LiAg$_{2}$Sb (I4/mmm, No. 139) by r²SCAN, from the Fermi surface -> average Drude plasma frequency 3.99 eV